At the r2SCAN-D4/SMD//B3LYP-D4 with no outer waters level, the conversion of aqueous [Co(H₂O)₆]²⁺ to [Co(C₂H₃N₄)(H₂O)₅]⁺ by uptake of C₂H₃N₄⁻ and loss of H₂O (ligand, in any protonation state: 3-amino-1,2,4-triazole) (remark: the same calculation in ωB97M-V/SMD missed its lab check; the method's mean absolute error on like measurements is 8.8 log units) shows a decadic logarithm of the complexation constant at 25 °C of 10.9.
According to ωB97M-V/SMD//B3LYP-D4 with no outer waters, the aqueous equilibrium [Co(H2O)6]²⁺ + C3H5O3⁻ ⇌ [Co(C3H5O3)(H2O)5]⁺ + H2O (ligand, in any protonation state: L-lactate) (remark: this method missed its lab check; the method's mean absolute error on like measurements is 8.1 log units) has a decadic logarithm of the complexation constant at 25 °C of 5.4 and a standard-state reaction Gibbs free energy (25 °C) of -30.6 kJ mol⁻¹.
At the ωB97M-V/C-PCM//B3LYP-D4 with no outer waters level, the reaction [Ga(H₂O)₆]³⁺ + C₆H₄NO₂⁻ ⇌ [Ga(C₆H₄NO₂)(H₂O)₄]²⁺ + 2 H₂O in aqueous solution (ligand, in any protonation state: picolinate) (remark: the same calculation in ωB97M-V/SMD missed its lab check) shows a decadic logarithm of the complexation constant at 25 °C of 28.5.
According to r2SCAN-D4/SMD//B3LYP-D4 with no outer waters, the reaction [Cu(H₂O)₄]⁺ + C₂H₄N₄ ⇌ [Cu(C₂H₄N₄)(H₂O)₂]⁺ + 2 H₂O in water (ligand, in any protonation state: 3-amino-1,2,4-triazole) (remark: the same calculation in ωB97M-V/SMD missed its lab check; the method's mean absolute error on like measurements is 8.8 log units) has a decadic logarithm of the complexation constant at 25 °C of 8.5.
According to LC-ωPBE-D3(BJ)/SMD//B3LYP-D4 with no outer waters, the anation of [Ga(H₂O)₆]³⁺ by C₂H₂N₃⁻ in aqueous medium to yield [Ga(C₂H₃N₃)(OH)(H₂O)₄]²⁺ and H₂O (ligand, in any protonation state: 1,2,3-triazole) (remark: the same calculation in ωB97M-V/SMD missed its lab check; the method's mean absolute error on like measurements is 8.8 log units) has a decadic logarithm of the complexation constant at 25 °C of 19.6.
At the DLPNO-CCSD(T)/CBS//B3LYP-D4 plus ωB97M-V/SMD solvation with no outer waters level, the stepwise complex formation equilibrium [ZrCl₄(H₂O)₂] + Cl⁻ ⇌ [ZrCl₅(H₂O)]⁻ + H₂O in aqueous medium (remark: the same calculation in ωB97M-V/SMD missed its lab check; the method's mean absolute error on like measurements is 9.5 log units) shows a decadic logarithm of the complexation constant at 25 °C of 9.2.
According to ωB97M-V/C-PCM//B3LYP-D4 with no outer waters, the conversion of aqueous [Cd(H₂O)₇]²⁺ to [Cd(C₂H₃O₂)(H₂O)₆]⁺ by uptake of C₂H₃O₂⁻ and loss of H₂O (ligand, in any protonation state: acetate) (remark: the same calculation in ωB97M-V/SMD missed its lab check) has a decadic logarithm of the complexation constant at 25 °C of 10.6.
According to ωB97M-V/C-PCM//B3LYP-D4 with no outer waters, the aqueous equilibrium [Ce(H2O)9]⁴⁺ + C2H6O7P2²⁻ ⇌ [Ce(C2H6O7P2)(H2O)7]²⁺ + 2 H2O (ligand, in any protonation state: 1-hydroxyethane-1,1-diphosphonate) (remark: the same calculation in ωB97M-V/SMD missed its lab check) has a decadic logarithm of the complexation constant at 25 °C of 48.8.